Simulation summary

1. Ga2BAs3 [I-4m2], biaxially strained by +1.5% in the (001) plane: HSE06 calculated minimum direct band gap 1.292 eV
2. RbCu3TeSe [P3m1]: WC lowest q = 0 optical phonon frequency ν_opt (minus sign if imaginary) -52.54 cm^-1
3. Mn3Ga2Al [Cmmm]: HSE06 (remark: doubtful) bulk modulus B_0 65 GPa
4. vanadium(II) selenide [P-6m2]: PET-OMat-S (machine-learned potential) (remark: without LO-TO splitting) maximum zone-center phonon frequency (no LO-TO splitting) 272 cm^-1